With DFT (PBE), we obtain for a V_Se (q = 0) center (next to 3 Sn) in ZrSnSe4 (P-3m1, no. 164) (24-atom cell, from the pure elements) (remark: doubtful: it includes the strain energy of another functional's geometry) an E_form of 1.04 eV.
With r2SCAN+rVV10, we obtain for a nanosheet of Janus SnSSe (P3m1, no. 156) (1 layer) (remark: doubtful) a conduction band minimum below the vacuum level of 5.37 eV.
With DFT (PBE), we obtain for the (11-20) surface of HfMoCN (P3m1, no. 156) (8.9 Å film) (remark: doubtful: it includes the strain energy of another functional's geometry) an E_surf of 2.59 J/m².
Calculations on CuAu-ordered GaSb0.5As0.5 (P-4m2, no. 115) with DFT (PBEsol) yield a GH of 35.40 GPa, a modulus of elasticity (Hill average) of 88.47 GPa, an excess enthalpy over a mechanical mixture of F-43m GaAs and F-43m GaSb of 31.21 meV/atom, a VRH Poisson's ratio of 0.249, a longitudinal wave velocity of the polycrystalline aggregate of 4.406 km s⁻¹ and a vt (polycrystal) of 2.546 km s⁻¹.
Calculations on the (010) surface of ScCu2AlO4 (C2/m, no. 12) (6.1 Å film) with DFT-LDA (remark: doubtful: it includes the strain energy of another functional's geometry) yield an E_surf of 1.18 J/m².
With PBEsol+U, we obtain for the (100) surface of TiSnO4 (Pmn21, no. 31) (7.7 Å film) an ionisation energy of 5.98 eV.
Calculations on the (100) surface of YScN2 (P4/nmm, no. 129) (10.1 Å film) with SCAN yield a conduction band minimum below the vacuum level of 2.22 eV.
Calculations on the (100) surface of Ba2CdAs2 (Cmc21) (6.8 Å film) with HSE06@PBE yield a calculated smallest valence-to-conduction band gap at the same k-point of 1.345 eV.
Calculations on Al3PAs2 (Imm2, no. 44) with DFT (PBE) yield a calculated largest energy gap near the Fermi level of 1.468 eV and a calculated E_LUMO − E_HOMO of 1.468 eV.
With EAM (force field), we obtain for the (11-20) surface of hcp Ag (P63/mmc, no. 194) (8.8 Å film) an E_surf of 0.76 J/m². Experiment gives Ag (Fm-3m) a mean surface energy of 1.14 J/m² (crystal-vapour).
Calculations on AuIn2Sn2 (Fmm2, no. 42) with DFT (PBEsol) yield a lattice parameter a of 4.641 Å, a b of 4.743 Å, a c of 21.74 Å, a ρ of 9.217 g/cc, a mean NN distance of 3.097 Å and a shortest interatomic distance of 2.936 Å.
With DFT (PBEsol), we obtain for the (110) surface of B2 AlPd (Pm-3m) (4.3 Å film) a WF of 4.86 eV.